At the rev-vdW-DF2 level, the surface reaction CoH(PF3)4(ads) → Co(PF3)4(ads) + H(ads) on Co/Si-terminated CoSi(100) initially covered with 6.4 Cl adatoms per nm² (1.56 nm² of surface per periodic cell) (remark: this method missed its lab check on clean surfaces' barriers) shows a forward activation barrier from the adsorbed reactant of 1.20 eV and an energy of the activated complex relative to the reactant in the gas phase of 0.70 eV.
According to GGA-PBEsol, an isolated Co adatom on V(110) (remark: the same calculation in r2SCAN+rVV10 missed its lab check on metal adatoms; functionals disagree on its spin) has an atomic adsorption energy with respect to the isolated atom (negative means binding) of -5.520 eV.
According to r2SCAN+rVV10, the reaction O-H* + ZnEt2 → O-ZnEt* + C2H6 (first ligand exchange) on AlN(10-10), with one OH on each top Al and one H on each top N (0.93 nm² cell) has a Zn–O interatomic distance for the new bond in the product structure of 1.82 Å.
At the ωB97M-V//r2SCAN+rVV10 level, the reaction O-H* + SiMe3(NHSiMe3) → O-SiMe3* + SiMe3(NH2) (first ligand exchange) on hydroxylated HfO2 (monoclinic) (-111), 2.3 terminal + 2.3 bridging OH/nm^2 (cell cross-section 1.31 nm² parallel to the surface) (remark: r2SCAN+rVV10 missed its lab check on barriers; a higher saddle may lie on the way; other bonds change too; the barrier may be largely the molecule's release from another site) shows an E_TS relative to separated reactants of -0.44 eV, a reverse reaction barrier relative to the adsorbed product state of 1.93 eV and an overall energy barrier including desorption (largest rise from any state to a later one) of 1.38 eV.
According to transition-state theory on rev-vdW-DF2 with r2SCAN+rVV10's prefactor, a single gold adatom on a bare InAs(110) surface (remark: the same calculation in r2SCAN+rVV10 missed its lab check on barriers; the adatom is metastable, as it's lower once it enters or rearranges the surface; the saddle lies beneath the surface; the prefactor is assumed, and may be tenfold off) has a k_hop,2 per path, second-easiest direction (T = 25 °C) of 0.27 s⁻¹, a k_hop,2 per path, second-easiest direction (T = 100 °C) of 93 s⁻¹, a k_hop,2 per path, second-easiest direction (T = 250 °C) of 73000 s⁻¹ and a k_hop,2 per path, second-easiest direction (T = 400 °C) of 2.9e+06 s⁻¹.
At the PBE0-D3(BJ) on r2SCAN+rVV10 geometries level, one triplet O2 molecule in amorphous HfAl2O5 (at one cell's lowest site, centred 0.75 Å from the nearest atom of the undisturbed glass, closest contact O to Al 2.02 Å) (remark: not checked against measurements; a learned potential made the glass; bonds of the glass change; the search can miss sites where the gas takes an electron or reacts; the gas is partly an ion, which semilocal DFT favours; some of the gas's spin passes to the glass) shows a solution energy (relative to the free gas, negative if bound) of 0.79 eV.
At the HISS level, O at an interstitial site in low-density amorphous InGaZnO4, ρ = 5.53 g cm⁻³ (site hosting a peroxide anion at net defect charge 0, cation–O distances 1.94 Å (Ga) and 2.19 Å (In) for one atom, 2.02 Å (Ga) and 2.14 Å (In) for the other, electron chemical potential at the CBM, ½O2 reference state) (remark: a learned potential made the glass; not checked against measurements, and a related check on crystals missed; one site in one model) shows a formation energy of the defect in the 0 charge state of 0.97 eV and a formation energy of the defect in the -2 charge state of -2.25 eV.
According to binary-encounter-Bethe (BEB) theory on G0W0 levels//ωB97X-D3(BJ), gaseous RuHCl2 (name: dichlorohydridoruthenium) (remark: not checked against measurements) has a σ_ion (total, electron impact, 12 eV) of 0.307 Å², a σ_ion (total, electron impact, 15 eV) of 2.12 Å², a σ_ion (total, electron impact, 20 eV) of 5.30 Å², a σ_ion (total, electron impact, 30 eV) of 9.28 Å², a σ_ion (total, electron impact, 50 eV) of 12.3 Å² and a σ_ion (total, electron impact, 70 eV) of 12.8 Å².
According to PBEsol ΔSCF on r2SCAN+rVV10 geometries, an N atom (in a molecule with no bond to the surface; bonded to H, N and C; accepting an H bond from O) of intact adsorbed tBuNHNH2 on low-cristobalite SiO2 (101) facet terminated by single silanols at 4.9/nm² (coverage = 0.61/nm2) (remark: not checked against measurements) has a core-level N 1s binding-energy shift (relative to N bonded to H, N and C in gaseous tBuNHNH2) of 0.92 eV.
At the HSE06 ΔSCF on r2SCAN geometries level, a selenium–zinc divacancy in cubic ZnSe (charge -2, atom: Zn with 4 Se at 2.38 to 2.49 Å, 3.9 Å from the defect) (remark: such values missed their lab check, which had only other elements) shows a Zn 2p core-electron binding energy shift (ΔCEBE) relative to the pristine lattice of -0.82 eV.
At the B3LYP-D4/C-PCM level, the wet-etch step in which aqueous OH⁻ breaks the In-O bond of the In2O3 cluster model In(OH)2(H2O)-OIn(OH)2(H2O) (3 additional explicit water molecules, 1 M etchant, hydrolysis) (remark: this method missed its lab check; the metal has fewer neighbors than in many solids, so may react far more easily than its film; the metal may hold too few waters; ωB97M-V's barriers on metals are below measured ones; forms with a further bridge, which can be much lower, were left out) shows a Gibbs free energy at 25 °C of the upper point relative to the lower point (points taken from the ωB97M-V barrier) of 23.6 kJ/mol.
At the ωB97X-D3(BJ) level, the product complex of the gas-phase ligand exchange InF3 + SiCl4 → InClF2 + SiCl3F (singlet) shows a silicon–fluorine distance for the bond that the reaction forms of 1.63 Å and a MBO(Si–F) for the bond formed during the reaction of 0.96.
At the r²SCAN level, an In atom (bonded to 6 O; 2.62 Å from the defect) at interstitial H (charge +1; as a hydroxyl; nearest metals In at 2.6 Å, In at 2.6 Å, In at 2.6 Å, In at 2.8 Å and Zn at 2.8 Å) in amorphous In-Zn oxide (In:Zn = 5:1) (remark: such values missed their lab check, which had only other elements; a learned potential made the glass; includes a lasting rearrangement of the glass) shows a quadrupole coupling constant C_Q of ¹¹⁵In of -181 MHz and an EFG asymmetry parameter η of 0.80.
At the HSE level, the O_C defect near the polar-face SiO2/4H-SiC interface (within the 4H-SiC layer, 0.5 Å from its Si-polar (0001) face adjoining SiO2 at interface 1, site bonded to 4 Si) (remark: one site in one model) shows a net spin moment of the cell at charge +2 of 0.00 μ_B, a length of the shortest bond formed by the O atom, with Si, charge state +2 of 1.833 Å and an intrinsic atomic orbital charge, O atom, q = +2 of -0.79 e.
At the RPBE on rescaled rev-vdW-DF2 geometries level, a single Sb-for-Si substitution 2.3 Å deep in the Mo/Si-terminated (110) slab of tetragonal MoSi2 (remark: the same calculation in rev-vdW-DF2 missed its lab check on pure metals) shows an E_form(Sb_Si) with respect to SbH3(g) − 3/2 H2(g) and solid Si of 1.16 eV and an E_segr from a like site at 4.5 Å depth to this site (negative if exothermic) of -0.01 eV.
At the r2SCAN+rVV10 level, an O atom (in C5H7O2; bonded to C, and to Y of the surface) of reacted acetylacetone (enol) (split into C5H7O2 (on Y) and H (on O)) on fluorinated bixbyite Y2O3(111), with 3.1 bridging F per nm² (coverage 0.52 per nm²) (remark: other products may be lower) shows a bonded O–C distance of 1.26 Å, a distance from adsorbate O to the bonded surface Y atom of 2.30 Å and a vertical distance above the highest heavy atom of the adsorbate-free surface of 0.9 Å.